{"compound": "In2AsSb", "space_group": "P4/nmm, no. 129", "system": "Si atom occupying an As lattice site (Si_{As}), 1 in every 8 substituted", "method": "DFT (PBEsol)", "remark": "doubtful", "ΔE_sub [eV]": 0.73}
{"compound": "CuKS", "space_group": "Cmcm, no. 63", "method": "hybrid DFT (HSE06)", "unit cell dimension a [angstrom]": 4.002, "b-axis length [angstrom]": 6.929, "unit cell dimension c [angstrom]": 9.483, "density ρ [g/cm³]": 3.402, "nearest-neighbor distance averaged over all atoms [angstrom]": 2.643, "average distance between K and its 12 nearest neighbours [angstrom]": 3.310}
{"compound": "InAg4Sc5", "space_group": "P4/mmm, no. 123", "system": "(110) slab, 7.2-Å-thick slab", "method": "HSEsol", "WF [eV]": 3.69}
{"compound": "WOF3", "space_group": "Cmcm, no. 63", "system": "2D sheet, layer count 2", "method": "rVV10", "density of states N(E) averaged over approximately EF ± 0.2 eV [states/eV per atom]": 0.865}
{"compound": "ScTeS2", "space_group": "P21/m, no. 11", "method": "PET-OMAD-S (machine-learned potential)", "remark": "doubtful: it includes the strain energy of another functional's geometry", "enthalpy of mixing ΔH_mix from the Cmcm end members ScTe3 and ScS3 [meV per atom]": -66.96}
{"compound": "FeB4", "space_group": "Pnnm", "system": "P substituting for B (6-fold site), 6.25% P", "method": "DFT (LDA)", "density of states N(E) averaged over approximately EF ± 0.4 eV [states/eV per atom]": 0.436}
{"compound": "Ag4MoWO8", "space_group": "F-43m", "method": "DFT (PBEsol)", "atomic volume [Å³/atom]": 14.1}
{"compound": "Si11C", "space_group": "P3m1", "system": "As substituting for Si (site 4 of 11), 9.09% As", "method": "DFT (r2SCAN)", "unit cell dimension a [angstrom]": 3.736, "unit cell dimension c [angstrom]": 18.62, "avg. dopant–NN distance (4 neighbors) [angstrom]": 2.395, "change in average atomic volume [%]": 1.301}